Computed values

Calculations on the elementary step CHC(C)O* + O* → CC(C)O* + OH* on Ru(101̄5) with rev-vdW-DF2 (remark: this method missed its lab check) yield a reaction barrier referenced to the separately adsorbed reactants of 1.67 eV.
Calculations on scission of CHOH* into COH* and H* on the (011) face of PtSi terminated by Si (axes b < a < c) with RPBE//rev-vdW-DF2 (remark: not checked against measurements; the surface itself rearranges) yield a reaction energy for separately adsorbed reactants and products of 0.37 eV.
With PBEsol on rescaled r2SCAN geometries, we obtain for a freestanding NW (wire axis ∥ [0001], D = 0.44 nm) of TaN [P6̄m2, No. 187] (Ta₂N₂ per period, 4 atoms in total) an electronic density of states at the Fermi energy, N(EF) of 0.735 states/(eV atom).
With r²SCAN, we obtain for hydrogen interstitial (H_i) in amorphous In-Zn oxide with In:Zn = 1:1 (site average, O bonded to 2×In + 2×Zn) (remark: a learned potential made the glass; not checked against measurements) a ΔE vs the average O site for the +1 charge state of 0.04 eV.